compound & space group & case & theory & shortest distance between the two W atoms [Å] \\
\hline
Co₈Al₇W & Fd3̄m, No. 227 & two widely spaced dopants & r²SCAN & 4.952 \\